MACE-MPA-0 (machine-learned potential) gives a neutral H interstitial in Li2SiO3 [Cmc21] (36-atom cell, from the pure elements) an energy of formation of 0.89 eV.
LDA predicts that a neutral V-on-Te antisite (site 5 of 5) in Mo2V2S3Te5 [P3m1] (36-atom cell, from the pure elements) (remark: doubtful: it includes the strain energy of another functional's geometry) has an energy of formation of 2.01 eV.